DFT results

Within rev-vdW-DF2, a sheet of IrSF [P3m1] (2-layer stack) (remark: doubtful) is found to have an electron affinity of 4.0 eV.
Within PBEsol, Ba5Mg [C2/m] is found to have a near-Fermi-level density of states (DOS, window half-width ≈ 0.2 eV) of 1.507 states/eV per atom.
the Cr2Ta2C3(0 0 1) surface [C2/m] (t_film = 9.7 Å) was studied in HSE06, where its calculated Eg equals 0.0 eV.
Within PBEsol, Ag5Cu4 [Fmm2] is found to have a ΘD (elastic) of 266.8 K.
Within BEEF-vdW, the NbCuSe2(11-20) surface [P63mc] (t_film = 3.5 Å) is found to have a vacuum work function of 4.9 eV.
S substituting for F in Ag2H2OFI [P21] (1 in 4) was studied in evGW0@r2SCAN (remark: doubtful), where its calculated max. energy gap near EF equals 1.450 eV.
Within HSE06, Ge substituting for Si in BaAg2SiSTe3 [Cm] (1 in 4) is found to have a substitution energy of 0.4 eV.
Within PBEsol, substitutional Sc on the Pt site in Pt2Al3 [P-3m1] (1 of 18 replaced) is found to have a near-Fermi-level density of states (DOS, window half-width ≈ 0.4 eV) of 0.239 states/eV per atom.
Within HSE12s, MnSiGe [Fmm2] (remark: doubtful: it includes the strain energy of another functional's geometry) is found to have an energy relative to the composition-weighted average of MnSi2 and MnGe2 in their I4/mmm forms of 80.07 meV/atom.
Within HSE06, Pb substituting for In (site 6 of 6) in In8P3As5 [Cm] (1 in 16) is found to have a calculated HOMO-LUMO gap of 0.000 eV.
Within LDA, the (100) surface of NaZnAsO4 [I-4] (5.1 Å film) is found to have an electron affinity of 3.1 eV.
Within vdW-DF-cx, substitutional Pb on the In site in Ti6In2N [P4/mmm] (1 of 8 replaced) is found to have a near-Fermi-level density of states (DOS, window half-width ≈ 0.4 eV) of 1.203 states/eV per atom.